First-principles data

crystal & space group & method & result \\
\hline
Co2Pd2Pt5 & P-1, #2 & r2SCAN & D(EF) with spin-orbit interaction 0.90 per eV per atom \\
Ti4VTe8 & R-3m, #166 & r²SCAN+rVV10 & D(EF) with spin-orbit interaction 0.54 per eV per atom \\
Ca2RhSnGe & C2/m, #12 & r2SCAN & D(EF) with spin-orbit interaction 0.38 per eV per atom \\
Ti3PdPt2Zn2Al & Amm2, #38 & r2SCAN & D(EF) with spin-orbit interaction 0.35 per eV per atom \\
PuIn2Bi & P4/mmm & r²SCAN+rVV10 & D(EF) with spin-orbit interaction 0.68 per eV per atom \\
K3PuZr2Te6 & C2/m & r²SCAN+rVV10 & D(EF) with spin-orbit interaction 0.43 per eV per atom \\
NaRhUS3 & Cmcm & r2SCAN & D(EF) with spin-orbit interaction 0.40 per eV per atom \\
Mg2InSn & P4/mmm, #123 & r2SCAN & D(EF) with spin-orbit interaction 0.36 per eV per atom \\
CePaVO6 & P-31c, #163 & r2SCAN & D(EF) with spin-orbit interaction 0.97 per eV per atom \\
Ba2CuAu6Ga & R-3m & r2SCAN & D(EF) with spin-orbit interaction 0.37 per eV per atom \\
PtPS & P213, #198 & r2SCAN & D(EF) with spin-orbit interaction 0.34 per eV per atom; cohesive energy including spin-orbit coupling 4.32 eV/atom \\
ThTiPt4Al2 & R-3m, #166 & r2SCAN & D(EF) with spin-orbit interaction 0.38 per eV per atom \\
Ca3SbO6 & C2/m & r2SCAN & D(EF) with spin-orbit interaction 0.16 per eV per atom \\
Pb6Sb2AsI3 & C2/m, #12 & r²SCAN+rVV10 & D(EF) with spin-orbit interaction 0.04 per eV per atom \\
Sc5Sn3Si & P63/mcm, #193 & r2SCAN & D(EF) with spin-orbit interaction 0.54 per eV per atom \\
Sc2SbSe & Pnma, #62 & r2SCAN & D(EF) with spin-orbit interaction 0.43 per eV per atom \\